Calculated properties

pristine (111) facet of Ni, ordered monolayer of the phosphonic acid C12H27O3P (R-PO(OH)2 → RPO3H* + ½ H2, R = dodecyl), surface density 3.21 molecules per nm², 1 in each cell by rev-vdW-DF2 => number of gauche bonds in the tails 0 per cell, mean number of bonds to the surface 2 per molecule, mean bond length from the molecule's O to the surface's Ni 1.96 Å
reaction of PtCl2(CO)2 with SiHCl3 to form Pt(SiCl3)Cl(CO)2 and HCl in the gas phase by ωB97M-V//ωB97X-D3(BJ) (remark: not checked against measurements; a lower saddle may exist) => transition-state enthalpy at 298 K (relative to the separated reactants, singlet path, step 2 of 2) 97.9 kJ/mol
Zr_i in amorphous Ta40W35Si25, inserted into the largest voids, then relaxed, average over sites by RPBE on r2SCAN geometries (remark: not checked against measurements; a learned potential made the glass; the glass settled further at some sites) => solution energy (against bulk Zr) 1.26 eV
hexagonal La2O3, Al(La)-Al(La), charge +1, spin 1/2, about C1 symmetry, nucleus: O with 1 Al at 1.77 Å and 3 La at 2.53 to 2.66 Å, 3.04 Å from the atom with the most spin, mean of 2 alike by r2SCAN on HSE06 geometries (remark: in a test radical the isotropic part was over 25% off the all-electron value) => isotropic ¹⁷O hyperfine coupling a -5.42 MHz, axial ¹⁷O hyperfine coupling b (A∥ = a + 2b) -6.96 MHz
near-interface Ge dangling bond backed by three Ge, SiO2 on Ge(001), 1.1 Å into the Ge from interface 2, total charge +1, reaction: Ge-H → bare Ge + H in a nearby bond by HISS (remark: one path at one site in one model; a carrier stays in the bands, so the reacting atoms have another charge; not checked against measurements) => forward barrier 2.26 eV
clean (001) face of HfO2 in the monoclinic phase, Hf atom (bonded to 4 Cl, and to 2 O of the surface) of intact adsorbed HfCl4, θ = 0.95 nm⁻² by r2SCAN+rVV10 (remark: the surface is metastable, as it has a lower form; partly dissociated, with a bond stretched by over 18%; a bond of the surface opens) => shortest bond length Hf-Cl 2.35 Å, longest bond length Hf-Cl 2.74 Å, shortest bond length Hf-O (to the surface) 1.98 Å, longest bond length Hf-O (to the surface) 2.01 Å, height above the adsorbate-free surface's top heavy atom 1.4 Å
interstitial hydrogen near the interfaces of SiO2 with the two polar faces of 4H-SiC (model 3), 2.0 Å into a-SiO2 from interface 2 (C-face 4H-SiC(000-1)/SiO2), coordinated by 1 C in charge state +1, by 1 C in charge state -1 by HSE (remark: one site in one model; includes a wider rearrangement of the stack; its depth differs with its charge; this method missed its lab check; includes rebonding) => mass-weighted displacement ΔQ between the charge states (+1/-1) 18.0 amu^½ Å
amorphous In-Ga-Zn oxide (In:Ga:Zn = 2:1:1), O atom (bonded to 1 In, 1 Ga and 1 Zn; 2.51 Å from the defect) at an O vacancy holding one H (charge +1; as H on metal; the missing O was bonded to 1 In and 2 Ga; nearest metals Ga at 1.7 Å, Ga at 2.2 Å, In at 2.3 Å, In at 3.0 Å and Zn at 3.4 Å) by r²SCAN (remark: such values missed their lab check; a learned potential made the glass) => quadrupole coupling C_Q of ¹⁷O -3.04 MHz, field-gradient asymmetry η 0.77